With PBEsol on r²SCAN+rVV10 geometries, we obtain for a slab model of the orthorhombic Pca21 ZrO<sub>2</sub> (100) surface (free-standing, 6 cation layers) (polar axis [001], NH occupying surface O sites at a coverage of 1 per 26 Å² on each face) (remark: not checked against measurements; sensitive to the arrangement of H) an absolute vacuum-level difference between the two surfaces of 0.00 eV. Calculations on a slab model of the orthorhombic Pca21 Hf<sub>0.5</sub>Zr<sub>0.5</sub>O<sub>2</sub> (010) surface (free-standing, 8 cation layers) (P ∥ c, alternating Hf/Zr planes, 2 H<sub>2</sub>O(ads)/27 Å² on each face) with LDA on r²SCAN+rVV10 geometries (remark: not checked against measurements; sensitive to the arrangement of H) yield an absolute vacuum-level difference between the two surfaces of 0.00 eV. Calculations on a free-standing (112) film of 8 cation layers cut from tetragonal (P42/nmc) HfO2 (indexed on a 3.6 × 3.6 × 5.2 Å cell, with 2 H2O taken up on each face per 36 Å² cell) with r²SCAN+rVV10 (remark: not checked against measurements; it may have no barrier to the lower form; sensitive to the arrangement of H; only metastable) yield an absolute vacuum-level difference between the two surfaces of 0.00 eV and a ΔIP vs. bare film (bulk VBM reference, mean of both surfaces) of 0.24 eV.